## gaseous BMe3(SMe2), name: (dimethyl sulfide)trimethylboron
binary-encounter-Bethe (BEB) theory on Hartree-Fock orbitals with an ωB97M-V threshold results
remark: not checked against measurements
total electron-impact ionization cross section at 10 eV: 0.0967 Å²
total electron-impact ionization cross section at 12 eV: 0.704 Å²
total electron-impact ionization cross section at 15 eV: 2.50 Å²
total electron-impact ionization cross section at 20 eV: 7.15 Å²
total electron-impact ionization cross section at 30 eV: 13.9 Å²
total electron-impact ionization cross section at 50 eV: 19.4 Å²